Mg2Pd3As2 (C2/m), neutral As on the Mg site (As(Mg)), 28-atom supercell | r2SCAN | N(E) within ~0.4 eV of E_F: 0.367 states/eV per atom
Zr3Pd4Sb4 (P1), neutral Zr interstitial (Zr(i)), 33-site supercell, all Δμ = 0 relative to the elemental phases | HSE06 (remark: doubtful: it includes the strain energy of another functional's geometry) | E_form: -1.5 eV